First-principles data

alpha-quartz SiO2 (space group P3221, #154), B interstitial, charge +2, spin 1/2, about C1 symmetry, nucleus: O with 1 B at 1.48 Å and 2 Si at 1.77 to 1.79 Å, 1.48 Å from the atom with the most spin by HSE (remark: this charge is never the stable one) => net p spin on the atom (in its PAW sphere) 0.010 electrons
yttrium aluminum nitride (YAl3N4) (space group Cm, #8), Co interstitial, ordered phase of the alloy by HSE (remark: a lower state may be missing; less sure for a partly filled d or f shell; a charge may not be stable; the host's gap may be too narrow; this method missed its lab check) => transition level above valence band (0/-1) 3.65 eV, transition level below conduction band (0/-1) 0.09 eV